Computed values

| formula | symmetry | functional | direction-averaged μe at 300 K [cm²/(V s)] | electron mobility perpendicular to the c axis at 300 K [cm²/(V s)] | electron mobility parallel to c at 300 K [cm²/(V s)] |
|---|---|---|---|---|---|
| cesium lithium cadmium selenide CsLiCdSe2 | I-4m2, #119 | PBEsol on HSE06 bands + spin-orbit coupling | 125.0 | 130.2 | 114.7 |